amorphous-phase In2O3, hydroxyl's O at interstitial H (charge +1) by DFT (r2SCAN) (remark: such values missed their lab check; a learned potential made the glass; some sites aren't minima in HSE06; some sites include a lasting rearrangement of the glass) => mean absolute nuclear quadrupole coupling constant C_Q of oxygen-17 across 29 sites 5.22 MHz, minimum absolute nuclear quadrupole coupling constant C_Q of oxygen-17 among 29 sites 2.82 MHz, unsigned ¹⁷O QCC (C_Q), max. over 29 sites 6.54 MHz, 1σ dispersion in the magnitude of C_Q (e²qQ/h) for ¹⁷O over 29 sites 0.92 MHz, mean absolute value of C_Q(O-17) over the 6 sites bonded to 2 In 5.35 MHz, mean absolute value of C_Q(O-17) over the 22 sites bonded to 3 In 5.20 MHz
amorphous In-Ga oxide (In:Ga = 2:1), O atom (of those within 4 Å) whose 1s level changes most at an O vacancy holding two H (charge 0) by LAK on r²SCAN geometries (remark: such values missed their lab check; a learned potential made the glass; some sites aren't minima in HSE06; some sites include a lasting rearrangement of the glass) => mean absolute nuclear quadrupole coupling constant C_Q of oxygen-17 across 8 sites 3.33 MHz, minimum absolute nuclear quadrupole coupling constant C_Q of oxygen-17 among 8 sites 1.58 MHz, unsigned ¹⁷O QCC (C_Q), max. over 8 sites 5.25 MHz, 1σ dispersion in the magnitude of C_Q (e²qQ/h) for ¹⁷O over 8 sites 1.34 MHz
amorphous oxide with a metal composition of In:Ga:Zn = 1:1:2, hydroxyl's O at interstitial H (charge -1; with two electrons trapped on metals) by LAK on r²SCAN geometries (remark: such values missed their lab check; a learned potential made the glass; most sites may ionize in a larger cell; some sites aren't minima in HSE06; most sites include a lasting rearrangement of the glass; most sites are probably less stable than at charge +1) => mean absolute nuclear quadrupole coupling constant C_Q of oxygen-17 across 33 sites 5.66 MHz, minimum absolute nuclear quadrupole coupling constant C_Q of oxygen-17 among 33 sites 3.16 MHz, unsigned ¹⁷O QCC (C_Q), max. over 33 sites 7.25 MHz, 1σ dispersion in the magnitude of C_Q (e²qQ/h) for ¹⁷O over 33 sites 1.02 MHz, average absolute ¹⁷O quadrupole coupling constant C_Q for the 3 sites where O is bonded to 1 Ga and 1 Zn 5.74 MHz, average absolute ¹⁷O quadrupole coupling constant C_Q for the 3 sites where O is bonded to 2 In and 1 Ga 5.00 MHz
indium zinc oxide (amorphous, 2 In per 1 Zn), O atom (of those within 4 Å) whose 1s level changes most at an O vacancy holding one H (charge +1) by DFT (r2SCAN) (remark: such values missed their lab check; a learned potential made the glass; some sites aren't minima in HSE06; some sites include a lasting rearrangement of the glass) => mean absolute nuclear quadrupole coupling constant C_Q of oxygen-17 across 24 sites 2.90 MHz, minimum absolute nuclear quadrupole coupling constant C_Q of oxygen-17 among 24 sites 0.64 MHz, unsigned ¹⁷O QCC (C_Q), max. over 24 sites 5.46 MHz, 1σ dispersion in the magnitude of C_Q (e²qQ/h) for ¹⁷O over 24 sites 1.32 MHz, mean absolute value of C_Q(O-17) over the 6 sites bonded to 3 In 4.46 MHz, average absolute ¹⁷O quadrupole coupling constant C_Q for the 6 sites where O is bonded to 3 In and 1 Zn 2.20 MHz
indium zinc oxide (amorphous, 1 In per 1 Zn), O atom (of those within 4 Å) whose 1s level changes most at interstitial H (charge -1) by DFT (r2SCAN) (remark: such values missed their lab check; a learned potential made the glass; some sites may ionize in a larger cell; some sites aren't minima in HSE06; some sites include a lasting rearrangement of the glass; most sites probably have a lower form) => mean absolute nuclear quadrupole coupling constant C_Q of oxygen-17 across 29 sites 3.57 MHz, minimum absolute nuclear quadrupole coupling constant C_Q of oxygen-17 among 29 sites 1.40 MHz, unsigned ¹⁷O QCC (C_Q), max. over 29 sites 5.97 MHz, 1σ dispersion in the magnitude of C_Q (e²qQ/h) for ¹⁷O over 29 sites 1.25 MHz, average absolute ¹⁷O quadrupole coupling constant C_Q for the 4 sites where O is bonded to 2 In and 1 Zn 4.95 MHz, average absolute ¹⁷O quadrupole coupling constant C_Q for the 5 sites where O is bonded to 2 In and 2 Zn 2.82 MHz
reduced-density amorphous InGaZnO4 (ρ = 4.75 g cm⁻³), O atom (of those within 4 Å) whose 1s level changes most at an O vacancy (charge +2) by HSE06 on r²SCAN geometries (remark: such values missed their lab check; a learned potential made the glass; some sites aren't minima in HSE06; some sites include a lasting rearrangement of the glass) => mean absolute nuclear quadrupole coupling constant C_Q of oxygen-17 across 36 sites 4.63 MHz, minimum absolute nuclear quadrupole coupling constant C_Q of oxygen-17 among 36 sites 1.72 MHz, unsigned ¹⁷O QCC (C_Q), max. over 36 sites 6.92 MHz, 1σ dispersion in the magnitude of C_Q (e²qQ/h) for ¹⁷O over 36 sites 1.60 MHz, average absolute ¹⁷O quadrupole coupling constant C_Q for the 5 sites where O is bonded to 2 In and 1 Ga 5.51 MHz
amorphous In-Ga-Zn oxide (In:Ga:Zn = 3:2:1), hydroxyl's O at an O vacancy holding two H (charge +2) by HSE06 on r²SCAN geometries (remark: such values missed their lab check; a learned potential made the glass) => mean absolute nuclear quadrupole coupling constant C_Q of oxygen-17 across 8 sites 5.52 MHz, minimum absolute nuclear quadrupole coupling constant C_Q of oxygen-17 among 8 sites 3.42 MHz, unsigned ¹⁷O QCC (C_Q), max. over 8 sites 7.60 MHz, 1σ dispersion in the magnitude of C_Q (e²qQ/h) for ¹⁷O over 8 sites 1.36 MHz, average absolute ¹⁷O quadrupole coupling constant C_Q for the 3 sites where O is bonded to 2 In and 1 Ga 4.98 MHz, average absolute ¹⁷O quadrupole coupling constant C_Q for the 4 sites where O is bonded to 1 In and 1 Ga 6.45 MHz
amorphous-phase Ga2O3, O atom (of those within 4 Å) whose 1s level changes most at an O vacancy (charge +2) by DFT (r2SCAN) (remark: such values missed their lab check; a learned potential made the glass; some sites aren't minima in HSE06; some sites include a lasting rearrangement of the glass) => mean absolute nuclear quadrupole coupling constant C_Q of oxygen-17 across 39 sites 5.58 MHz, minimum absolute nuclear quadrupole coupling constant C_Q of oxygen-17 among 39 sites 3.55 MHz, unsigned ¹⁷O QCC (C_Q), max. over 39 sites 7.66 MHz, 1σ dispersion in the magnitude of C_Q (e²qQ/h) for ¹⁷O over 39 sites 1.08 MHz, mean absolute value of C_Q(O-17) over the 34 sites bonded to 3 Ga 5.75 MHz, mean absolute value of C_Q(O-17) over the 3 sites bonded to 4 Ga 3.85 MHz